First-principles data

[r2SCAN meta-GGA] TaMnRuAl (space group P4mm): reflectance (450 nm) = 49 %, reflectance (550 nm) = 52 %, reflectance (633 nm) = 54 %, reflectance (650 nm) = 54 %